First-principles data

kesterite Cu2ZnGeTe4, neutral Ar at an interstitial site (Ar(i)), under +0.8% of biaxial strain in the (001) plane, 40-atom cell, from the pure elements / PET-OMat-S (machine-learned potential) / defect formation enthalpy ΔH_f 3.13 eV
MgZnSe2 (space group P3m1), neutral Zn vacancy, 36-atom cell, from the pure elements / r2SCAN meta-GGA (remark: doubtful: it includes the strain energy of another functional's geometry) / defect formation enthalpy ΔH_f 4.03 eV
Sn2SSe3 (space group P3m1, no. 156), neutral Sn-on-S antisite defect (Sn(S)), 24-atom cell, from the pure elements / revPBE+D3(BJ) (remark: doubtful: it includes the strain energy of another functional's geometry) / defect formation enthalpy ΔH_f 0.95 eV
Ruddlesden-Popper Sr2MnO4, neutral Mn-on-Sr antisite defect (Mn(Sr)), 28-atom cell, from the pure elements / WC (remark: doubtful: it includes the strain energy of another functional's geometry) / defect formation enthalpy ΔH_f 4.90 eV
anti-CdI2-type ditantalum carbide, neutral Ta monovacancy (V(Ta)), 27-atom cell, C-rich / DFT (PBEsol) (remark: doubtful) / defect formation enthalpy ΔH_f 4.45 eV
GeSi2C2Sn (space group P3m1, no. 156), neutral Sn monovacancy (V(Sn)), 24-atom cell, from the pure elements / r2SCAN meta-GGA (remark: doubtful: it includes the strain energy of another functional's geometry) / defect formation enthalpy ΔH_f 3.65 eV
TiPtSe2Te2 (space group Pm, no. 6), neutral Se monovacancy (V(Se)) (next to 1 Pt and 2 Ti), 24-atom cell, from the pure elements / r2SCAN+rVV10 (remark: doubtful: it includes the strain energy of another functional's geometry) / defect formation enthalpy ΔH_f 2.32 eV
Cd2Zn3S3Te2 (space group R3m, no. 160), neutral Te monovacancy (V(Te)) (site 2 of 2), 30-atom cell, from the pure elements / r2SCAN meta-GGA / defect formation enthalpy ΔH_f 3.19 eV
15R-ZnS (space group R3m), neutral Zn vacancy (site 5 of 5), 40-atom cell, S-rich / DFT (PBEsol) / defect formation enthalpy ΔH_f 2.38 eV
TaNbGa6 (space group C2/m, no. 12), neutral Ga monovacancy (V(Ga)) (next to 8 Ga, 3 Nb and 1 Ta), 24-atom cell, from the pure elements / PW91 (remark: doubtful: it includes the strain energy of another functional's geometry) / defect formation enthalpy ΔH_f 0.97 eV
PbSnTe2 (space group R-3m, no. 166), neutral Sn-on-Pb antisite defect (Sn(Pb)), 28-atom cell, from the pure elements / DFT-LDA (remark: doubtful) / defect formation enthalpy ΔH_f 0.27 eV
InGaSeTe, neutral In vacancy in a sheet, 36-atom cell, from the pure elements / r2SCAN+rVV10 / defect formation enthalpy ΔH_f 2.55 eV
GeSb2Se2Te2, neutral Ge monovacancy (V(Ge)) in a sheet, 28-atom cell, from the pure elements / rVV10 / defect formation enthalpy ΔH_f 1.14 eV
InGaSe2, neutral Ga monovacancy (V(Ga)) in a sheet, 48-atom cell, from the pure elements / r2SCAN+D3(BJ)-ATM (remark: doubtful: it includes the strain energy of another functional's geometry) / defect formation enthalpy ΔH_f 2.57 eV
FeB-type titanium monosilicide (space group Pnma, no. 62), neutral Si monovacancy (V(Si)), 32-atom cell, Si-rich / DFT (PBEsol) / defect formation enthalpy ΔH_f 3.03 eV
SiGe (space group P-3m1), neutral Cu interstitial, 36-atom cell, Si-rich / DFT-LDA (remark: doubtful: it includes the strain energy of another functional's geometry) / defect formation enthalpy ΔH_f 1.05 eV
CoNiAl2 (space group Pmma), neutral Al-on-Ni antisite, 32-atom cell, from the pure elements / r2SCAN meta-GGA (remark: doubtful: it includes the strain energy of another functional's geometry) / defect formation enthalpy ΔH_f 1.54 eV
Li2TaNbO6 (space group R3), neutral Li interstitial, 40-atom cell, from the pure elements / rVV10 (remark: doubtful: it includes the strain energy of another functional's geometry) / defect formation enthalpy ΔH_f -0.65 eV
Cd4Hg2S3Se3 (space group P1, no. 1), neutral Se monovacancy (V(Se)) (next to 3 Cd and 1 Hg), 24-atom cell, from the pure elements / SCAN (remark: doubtful: it includes the strain energy of another functional's geometry) / defect formation enthalpy ΔH_f 1.93 eV
Pb2AlNbO6 (space group P4/mmm, no. 123), neutral interstitial Al (Al(i)), 30-atom cell, from the pure elements / PW91 (remark: doubtful: it includes the strain energy of another functional's geometry) / defect formation enthalpy ΔH_f 3.19 eV
LiCaP (space group P31m, no. 157), neutral Li monovacancy (V(Li)), 27-atom cell, from the pure elements / DFT-LDA (remark: doubtful: it includes the strain energy of another functional's geometry) / defect formation enthalpy ΔH_f 2.29 eV
Ti8C5 (space group R-3m, no. 166), neutral C monovacancy (V(C)) (site 3 of 3), 26-atom cell, C-rich / r2SCAN meta-GGA (remark: doubtful: it includes the strain energy of another functional's geometry) / defect formation enthalpy ΔH_f 2.32 eV
CdHgS2 (space group P3m1, no. 156), neutral Hg monovacancy (V(Hg)) (site 2 of 3), 36-atom cell, from the pure elements / MACE-MPA-0+D3(BJ) (machine-learned potential) / defect formation enthalpy ΔH_f 2.05 eV
pentavanadium trisilicide (space group P63/mcm, no. 193), neutral Si monovacancy (v(Si)), 32-atom cell, V-rich / PET-OMat-S (machine-learned potential) / defect formation enthalpy ΔH_f 2.13 eV
Ge3Si3N8 (space group R-3m, no. 166), neutral Si monovacancy (V(Si)) (4-fold site), 28-atom cell, from the pure elements / SevenNet-0 (machine-learned potential) / defect formation enthalpy ΔH_f 9.29 eV
NiAl7 (space group C2/m, no. 12), neutral C at an interstitial site (C(i)), 32-atom cell, from the pure elements / r2SCAN meta-GGA (remark: doubtful: it includes the strain energy of another functional's geometry) / defect formation enthalpy ΔH_f 1.27 eV
D022 vanadium trialuminide, neutral Al-on-vanadium antisite defect (Al(V)), 36-atom cell, V-rich / DFT (PBE) / defect formation enthalpy ΔH_f 2.66 eV
zinc-blende ZrC (space group F-43m), neutral O interstitial, 32-atom cell, C-rich / DFT (PBEsol) (remark: doubtful: it includes the strain energy of another functional's geometry) / defect formation enthalpy ΔH_f -2.17 eV
ZrMoS3Te (space group P3m1, no. 156), neutral interstitial S (S(i)), 24-atom cell, from the pure elements / DFT-LDA (remark: doubtful: it includes the strain energy of another functional's geometry) / defect formation enthalpy ΔH_f 0.26 eV
HfZrTiN3 (space group P3m1, no. 156), neutral Ti monovacancy (V(Ti)), 24-atom cell, from the pure elements / optB88-vdW (remark: doubtful: it includes the strain energy of another functional's geometry) / defect formation enthalpy ΔH_f 3.13 eV
Ga2NAs (space group P3m1, no. 156), neutral As monovacancy (V(As)), 36-atom cell, from the pure elements / r2SCAN meta-GGA (remark: doubtful: it includes the strain energy of another functional's geometry) / defect formation enthalpy ΔH_f 1.16 eV
ullmannite (nickel antimonide sulfide), neutral Sb-on-S antisite defect (Sb(S)), 24-atom cell, from the pure elements / DFT (PBEsol) / defect formation enthalpy ΔH_f 1.19 eV